We ran PBEsol ΔSCF on r²SCAN+rVV10 geometries on a Ti atom (bonded to 4 Br, and to Ru of the surface) of intact adsorbed TiBr4 on bare RuAl(110) surface (surface coverage 1.00 nm⁻²) (remark: not checked against measurements; partly dissociated, with a bond stretched by over 18%; at best metastable, as a reacted form is lower; less sure for a transition metal in a compound) and found that its XPS chemical shift of Ti 2p3/2 vs. Ti bonded to 4 Br in TiBr4(g) (adsorbate-free surface work function added) is -4.40 eV.